Calculated properties

| Compound | Space group | Theory | Remark | Result |
|---|---|---|---|---|
| LaYGeMoO8 | I-4, #82 | LC-ωPBE | - | max. Γ phonon freq. (computed cell) 965.1 1/cm |
| Ga2AlAg3Se6 | P31m, #157 | PET-OMat-S (machine-learned potential) | - | max. Γ phonon freq. (computed cell) 276.0 1/cm |
| Cd3SrC4N8 | R-3m, #166 | r2SCAN meta-GGA | - | max. Γ phonon freq. (computed cell) 2085 1/cm; formation energy referenced to the R-3m phases of CdCN2 and SrCN2 15.25 meV per atom |
| FeCaOS | P2_1, #4 | r2SCAN meta-GGA | - | max. Γ phonon freq. (computed cell) 585.6 1/cm |
| La2Ti2GeO9 | C2/m | DFT (PBEsol) | - | max. Γ phonon freq. (computed cell) 868.3 1/cm |
| KCl3 (potassium trichloride) | R-3m, #166 | PET-OMAD-S (machine-learned potential) | - | max. Γ phonon freq. (computed cell) 271.0 1/cm |
| Cd2MgSTe2 | C2, #5 | DFT (PBEsol) | - | max. Γ phonon freq. (computed cell) 291.7 1/cm |
| Bi2Se2IBr | Pm, #6 | DFT-LDA | - | max. Γ phonon freq. (computed cell) 180.6 1/cm; formation energy referenced to the P21/m phases of BiSeI and BiSeBr 0.097 meV per atom |
| ScNbO4 | P21/c | HSE06 hybrid DFT | - | max. Γ phonon freq. (computed cell) 852.5 1/cm |
| SiGeCl4 | Pmn21 | rVV10 | - | max. Γ phonon freq. (computed cell) 572.5 1/cm; formation energy referenced to the Pnma phases of SiCl2 and GeCl2 4.620 meV per atom |
| Nb3VAu2 | P1 | SevenNet-l3i5 (machine-learned potential) | doubtful: it relaxed to a cell whose proportions differ from the given one's by over 8% | max. Γ phonon freq. (computed cell) 219.0 1/cm; formation energy referenced to the C2/m phases of V2Au and Nb2Au -25.95 meV per atom |
| La4S4TeSe | C2/m, #12 | HSE06 hybrid DFT | - | max. Γ phonon freq. (computed cell) 291.7 1/cm |
| Ca2SrBaO8 | C2/m, #12 | DFT (PBEsol) | - | max. Γ phonon freq. (computed cell) 949.9 1/cm |
| NiSrC | P4_2/mmc, #131 | PET-OMat-S (machine-learned potential) | - | max. Γ phonon freq. (computed cell) 745.2 1/cm |
| Mg4Na2Cs2Sb3As | I4mm, #107 | r2SCAN meta-GGA | - | max. Γ phonon freq. (computed cell) 316.7 1/cm; formation energy referenced to the P4mm phases of CsNaMg2Sb2 and CsNaMg2As2 16.20 meV per atom |
| TlIn3P2Bi2 | C2, #5 | r2SCAN meta-GGA | - | max. Γ phonon freq. (computed cell) 299.4 1/cm; formation energy referenced to the I-42d phases of In2PBi and Tl2PBi 2.29 meV per atom |